* C15H18O3 (space group C2): r2SCAN+rVV10 shifted to the HSE06 gap n_b(589 nm) 1.60, refractive index at 32° from [001] at a wavelength of 589 nm 1.70, n(589 nm) at 19° from the a axis 1.98
* Rb6AuI3Cl2 (space group C2/m): r2SCAN+rVV10 Rb–Cl nearest-neighbor distance 3.32 Å, Rb–Au nearest-neighbor distance 3.42 Å, Rb–I nearest-neighbor distance 3.56 Å
* Y4SnPS2 (space group P2/m): r2SCAN meta-GGA principal EFG component V_zz at the Sn site 3.13 ×10²¹ V/m², η_Q(Sn) 0.14, principal EFG component V_zz at the P site 1.12 ×10²¹ V/m², η_Q(P) 0.40
* Sr2Ge (space group Fm-3m): r2SCAN meta-GGA compression modulus 30 GPa
* Ca3IrIn3Ge2 (space group P-62m): r2SCAN meta-GGA free-carrier plasma energy without interband screening 3.43 eV, minimum principal-axis bare plasma energy ħω_p,min 3.24 eV, lowest plasmon excitation energy 12.95 eV, opaque-surface solar absorptance α_sol 49 %, visible transmittance T_vis at a film thickness of 10 nm 24 %, hyperbolic bandwidth 0.00 eV
* PbMgS2 (space group R-3m): r2SCAN shifted to the HSE06 gap with spin–orbit coupling refractive index in the long-wavelength limit 2.96, ε_∞ 8.77, n(589 nm) 3.39, static electronic birefringence 0.253, Δn at 589 nm 0.352, energy at which direct absorption first reaches 1 per micrometre 1.98 eV
* Li2Sn(OH)6·2H2O (space group P21/c): r2SCAN+rVV10 electron occupation of the 1s subshell per hydrogen atom 0.3, H 1s-band center vs. VBM (occupied states) -5.47 eV
* Nb3WMo8 (space group Immm): r2SCAN meta-GGA imaginary part of the interband dielectric function at 3 eV 23, imaginary part of the interband dielectric function at 5 eV 21
* Hf3Ir2Zn (space group Cmmm): r2SCAN meta-GGA Hf–Ir nearest-neighbor distance 2.82 Å, Hf–Zn nearest-neighbor distance 2.84 Å
* Ca2La8Cr5Ti5O30 (space group P-1): r2SCAN+U electron occupation of the 5d subshell per lanthanum atom 1.1, La 5d-band center vs. VBM (occupied states) -5.56 eV, electron occupation of the 4f subshell per lanthanum atom 0.2, La 4f-band center vs. VBM (occupied states) -4.57 eV, electron occupation of the 3d subshell per chromium atom 4.1, Cr 3d-band center vs. VBM (occupied states) -4.24 eV
* Sc5Ga2Sn2 (space group Cmce): r2SCAN meta-GGA σ_abs/V for a small spherical nanoparticle in water at λ = 400–700 nm 19 μm²/μm³, σ_abs/V for a small spherical nanoparticle in water at λ = 700–1350 nm 5.7 μm²/μm³
* VCrGa (space group C2/m): r2SCAN meta-GGA principal EFG component V_zz at the V site -0.81 ×10²¹ V/m², η_Q(V) 0.03, absolute value of the nuclear quadrupole coupling constant of vanadium 1.02 MHz, position of the highest-frequency peak in the vanadium NQR spectrum 0.219 MHz, principal EFG component V_zz at the Cr site 1.13 ×10²¹ V/m², η_Q(Cr) 0.87
* CsV4Se8O24Cl (space group I4): r2SCAN+U shifted to the HSE06 gap ordinary refractive index at 589 nm 1.90, RI at 589 nm (along c) 2.10
* PaWO4 (space group I-4m2): r2SCAN+U net spin moment 0.00 μB per atom
* Pd9AuTe2 (space group P4/mmm): r2SCAN meta-GGA free-carrier plasma energy without interband screening 2.60 eV, minimum principal-axis bare plasma energy ħω_p,min 1.99 eV, negative of the ratio of the real to the imaginary part of the permittivity at 633 nm 0.45, opaque-surface solar absorptance α_sol 35 %, visible transmittance T_vis at a film thickness of 10 nm 19 %, hyperbolic bandwidth 0.00 eV
* BaSrAuGe3 (space group Fmmm): r2SCAN meta-GGA (remark: metallic, and in good metals electrons carry most of the heat) B/G 1.48, longitudinal sound velocity v_L 3.97 km/s, transverse sound velocity 2.37 km/s, Debye velocity 2.62 km/s, Debye temperature T_D 262 K, lower limit of lattice thermal conductivity 0.54 W/mK
* C10H10AgF6N4PS (space group P21212): r2SCAN+rVV10 hydrostatic pressure coefficient of the energy gap -31.0 meV/GPa, calculated slope of E_g versus the natural logarithm of volume 0.64 eV, calculated derivative of the smallest direct gap with respect to ln V 0.52 eV, incompressibility K 20.6 GPa
* Y2W3Si4 (space group P21/c): r2SCAN meta-GGA compression modulus 176 GPa
* Sc6RuRh5 (space group Cmmm): r2SCAN meta-GGA 3d-projected local density of states at the Fermi level per eV per scandium atom 0.18, 4d-projected local density of states at the Fermi level per eV per ruthenium atom 0.14, 4d-projected local density of states at the Fermi level per eV per rhodium atom 0.13
* Mo2Se3S (space group P3m1): r2SCAN+rVV10 shifted to the HSE06 gap refractive index in the long-wavelength limit 3.59, ε_∞ 12.9, n(589 nm) 4.42, static electronic birefringence 0.768, Δn at 589 nm 1.453, energy at which direct absorption first reaches 1 per micrometre 1.87 eV
* SrAgScTe3 (space group Cmcm): r2SCAN+rVV10 shifted to the HSE06 gap refractive index in the long-wavelength limit 3.02, ε_∞ 9.12, n(589 nm) 3.76, static electronic birefringence 0.114, Δn at 589 nm 0.646, energy at which direct absorption first reaches 1 per micrometre 1.38 eV
* ReBr2Cl3 (space group P-1): r2SCAN+rVV10 net spin moment 0.33 μB per atom
* C8H8Ag2N4O5S (space group P-1): r2SCAN+rVV10 calculated derivative of the smallest direct gap with respect to ln V 0.10 eV, incompressibility K 29.3 GPa
* K2ThBr2Cl4 (space group I4/mmm): r2SCAN meta-GGA band gap E_g neglecting spin-orbit coupling (r2SCAN) 4.86 eV